DFT results

the reaction CH3C(O)CHC(O)CHO* → CH3C(O)CHC(O)CO* + H* on Cu(111) | harmonic transition-state theory on optB88-vdW//rev-vdW-DF2 (remark: the same calculation in rev-vdW-DF2 missed its lab check on barriers) | base-10 logarithm of the forward reaction rate constant in s⁻¹ at 200 °C 5.7 | base-10 logarithm of the forward reaction rate constant in s⁻¹ at 300 °C 7.2 | base-10 logarithm of the forward reaction rate constant in s⁻¹ at 400 °C 8.2 | log₁₀(k_−1/s⁻¹), reverse step, per site with θ = 1 for each reacting adsorbate, T = 300 °C 9.4
the reaction CH2C(O)CHC(C)O* + O* → CHC(O)CHC(C)O* + OH* on Mo(111) | harmonic transition-state theory on rev-vdW-DF2 (remark: this method missed its lab check on barriers) | lg(k_f/s⁻¹) at 200 °C, site-normalised, unit coverages -0.9 | lg(k_f/s⁻¹) at 300 °C, site-normalised, unit coverages 1.6 | lg(k_f/s⁻¹) at 400 °C, site-normalised, unit coverages 3.3 | log₁₀(k_−1/s⁻¹), reverse step, per site with θ = 1 for each reacting adsorbate, T = 300 °C 7.5
carbon-depositing step CCHC* → CHC* + C* on the (10-11) face of ruthenium | harmonic transition-state theory on rev-vdW-DF2 (remark: this method missed its lab check on barriers) | base-10 logarithm of the forward reaction rate constant in s⁻¹ at 200 °C 10.1 | base-10 logarithm of the forward reaction rate constant in s⁻¹ at 300 °C 10.6 | base-10 logarithm of the forward reaction rate constant in s⁻¹ at 400 °C 11.0 | log₁₀(k_−1/s⁻¹), reverse step, per site with θ = 1 for each reacting adsorbate, T = 300 °C 3.1
Al(CH3CH(CH2)CH3)3Cl* + TiCl3* → Al(CH3CH(CH2)CH3)2Cl* + Ti(CH3CH(CH2)CH3)Cl3* on the Al-terminated Al3Ti(110) surface | harmonic transition-state theory on rev-vdW-DF2 (remark: this method missed its lab check on barriers; only an estimate, as no saddle converged) | lg(k_f/s⁻¹) at 200 °C, site-normalised, unit coverages 3.9 | lg(k_f/s⁻¹) at 300 °C, site-normalised, unit coverages 5.3 | lg(k_f/s⁻¹) at 400 °C, site-normalised, unit coverages 6.2 | log₁₀(k_−1/s⁻¹), reverse step, per site with θ = 1 for each reacting adsorbate, T = 300 °C 0.9
reaction MoH2Cp2* → MoH2(cyclo[CCHCHCHCH])(Cp)* + H* on Mo/N-terminated β-Mo2N(001) | harmonic transition-state theory on r2SCAN+rVV10//rev-vdW-DF2 (remark: the same calculation in rev-vdW-DF2 missed its lab check on barriers; it probably has a faster way to split) | base-10 logarithm of the forward reaction rate constant in s⁻¹ at 200 °C 8.2 | base-10 logarithm of the forward reaction rate constant in s⁻¹ at 300 °C 9.0 | base-10 logarithm of the forward reaction rate constant in s⁻¹ at 400 °C 9.5 | log₁₀(k_−1/s⁻¹), reverse step, per site with θ = 1 for each reacting adsorbate, T = 300 °C 5.3 | common logarithm of the reaction probability per molecule striking the surface from the gas at 300 °C 0.0
SiH2F2(a) → SiH2F(a) + F(a) on the Ir(211) facet | harmonic transition-state theory on r2SCAN+rVV10//rev-vdW-DF2 (remark: the same calculation in rev-vdW-DF2 missed its lab check on barriers; it probably has a faster way to split) | base-10 logarithm of the forward reaction rate constant in s⁻¹ at 200 °C 6.1 | base-10 logarithm of the forward reaction rate constant in s⁻¹ at 300 °C 7.0 | base-10 logarithm of the forward reaction rate constant in s⁻¹ at 400 °C 7.7 | common logarithm of the reaction probability per molecule striking the surface from the gas at 300 °C -4.4
cyclo[C(CH2CH3)(O)CHCHCHCH]* → CH3CH2C(O)CHCHCHCH* on Ni(111) | harmonic transition-state theory on rev-vdW-DF2 (remark: this method missed its lab check on barriers) | base-10 logarithm of the forward reaction rate constant in s⁻¹ at 200 °C 7.9 | base-10 logarithm of the forward reaction rate constant in s⁻¹ at 300 °C 8.8 | base-10 logarithm of the forward reaction rate constant in s⁻¹ at 400 °C 9.5 | common logarithm of the rate constant of the back reaction in s⁻¹ at 300 °C 5.1
reaction AlCpCl2* → AlCl2* + (Cp)* on Al-terminated θ-CuAl2(001) | harmonic transition-state theory on rev-vdW-DF2 (remark: this method missed its lab check on barriers) | base-10 logarithm of the forward reaction rate constant in s⁻¹ at 200 °C 7.6 | base-10 logarithm of the forward reaction rate constant in s⁻¹ at 300 °C 8.1 | base-10 logarithm of the forward reaction rate constant in s⁻¹ at 400 °C 8.5 | log₁₀(k_−1/s⁻¹), reverse step, per site with θ = 1 for each reacting adsorbate, T = 300 °C 7.6 | common logarithm of the reaction probability per molecule striking the surface from the gas at 300 °C 0.0
decomposition of chemisorbed or physisorbed CHOH to surface-bound HCO and H on Al/Ni-terminated NiAl(110) | harmonic transition-state theory on optB88-vdW//rev-vdW-DF2 (remark: the same calculation in rev-vdW-DF2 missed its lab check on barriers) | base-10 logarithm of the forward reaction rate constant in s⁻¹ at 200 °C 8.0 | base-10 logarithm of the forward reaction rate constant in s⁻¹ at 300 °C 8.9 | base-10 logarithm of the forward reaction rate constant in s⁻¹ at 400 °C 9.5 | log₁₀(k_−1/s⁻¹), reverse step, per site with θ = 1 for each reacting adsorbate, T = 300 °C 2.9
decomposition of chemisorbed or physisorbed CH3CCHCCH2 to surface-bound CH3CCHCCH and H on Co/Si-terminated CoSi(100) | harmonic transition-state theory on r2SCAN+rVV10//rev-vdW-DF2 (remark: the same calculation in rev-vdW-DF2 missed its lab check on barriers; the slab's lower magnetic state isn't used) | base-10 logarithm of the forward reaction rate constant in s⁻¹ at 200 °C 10.7 | base-10 logarithm of the forward reaction rate constant in s⁻¹ at 300 °C 11.1 | base-10 logarithm of the forward reaction rate constant in s⁻¹ at 400 °C 11.4 | log₁₀(k_−1/s⁻¹), reverse step, per site with θ = 1 for each reacting adsorbate, T = 300 °C 9.6
reaction Ti(NH2)(Cp)* → TiCp(NH)* + H* on N/Ti-terminated TiN(100) | harmonic transition-state theory on r2SCAN+rVV10//rev-vdW-DF2 (remark: the same calculation in rev-vdW-DF2 missed its lab check on barriers) | base-10 logarithm of the forward reaction rate constant in s⁻¹ at 200 °C 2.8 | base-10 logarithm of the forward reaction rate constant in s⁻¹ at 300 °C 4.5 | base-10 logarithm of the forward reaction rate constant in s⁻¹ at 400 °C 5.8 | log₁₀(k_−1/s⁻¹), reverse step, per site with θ = 1 for each reacting adsorbate, T = 300 °C 6.8
the reaction CH3CH2CH2* → CH3CH2CH* + H* on Si/Ti-terminated C54-TiSi2(131) (axes a < b < c) | harmonic transition-state theory on rev-vdW-DF2 (remark: this method missed its lab check on barriers) | base-10 logarithm of the forward reaction rate constant in s⁻¹ at 200 °C 6.6 | base-10 logarithm of the forward reaction rate constant in s⁻¹ at 300 °C 7.7 | base-10 logarithm of the forward reaction rate constant in s⁻¹ at 400 °C 8.5 | log₁₀(k_−1/s⁻¹), reverse step, per site with θ = 1 for each reacting adsorbate, T = 300 °C 5.5